Simulation summary

Calculations on a surface Si atom (bonded to 3 N, and to Cl of the adsorbate; 0.4 Å above the adsorbate-free surface's top heavy atom; Si-N 1.69 to 1.76 Å, Si-adsorbate Cl 2.04 Å; one of 2 alike) beside reacted ZrCl4 (split into Cl2Zr (on N and Si) and 2 × Cl (on Si)) on beta-Si3N4 (10-10) (clean surface) (θ = 0.76 nm⁻²) with HSE06 ΔSCF on r²SCAN+rVV10 geometries (remark: its lab check passed, but had no case like this; other products may be lower) yield a BE(Si 2p3/2) relative to E_vac of the surface prior to adsorption (single-line experimental calibration) of 108.07 eV and a Si 2p3/2 chemical shift referenced to the substrate's own Si 2p3/2 line of 0.63 eV.